Calculated properties

Within r2SCAN + transition-state theory with r2SCAN vibrations, Al2Y (Fd-3m) (0.2 at.% Y-rich) (remark: this method missed its lab check on diffusion in compounds; a lower path may exist) is found to have a Arrhenius activation energy at 300 °C of the net-transport (not tracer) diffusivity of Y of 2.04 eV, a log10 of the net-transport (not tracer) diffusivity of Y in cm²/s at 100 °C of -32.4, a log10 of the net-transport (not tracer) diffusivity of Y in cm²/s at 300 °C of -22.7, a log10 of the net-transport (not tracer) diffusivity of Y in cm²/s at 400 °C of -20.1, a prefactor of the net-transport (not tracer) diffusivity of Y of 2e-05 cm²/s and an activation volume of the net-transport (not tracer) diffusivity of Y of 0.72 atomic volumes.
Within PBEsol + transition-state theory with r2SCAN vibrations, YSi (Cmcm) (0.2 at.% excess Y) (remark: the same calculation in r2SCAN missed its lab check on diffusion in compounds; a lower path may exist) is found to have a Arrhenius activation energy at 300 °C of the net-transport (not tracer) diffusivity of Y (along b) of 4.19 eV, a log10 of the net-transport (not tracer) diffusivity of Y in cm²/s at 100 °C (along b) of -58.2, a log10 of the net-transport (not tracer) diffusivity of Y in cm²/s at 300 °C (along b) of -38.5 and a log10 of the net-transport (not tracer) diffusivity of Y in cm²/s at 400 °C (along b) of -33.0.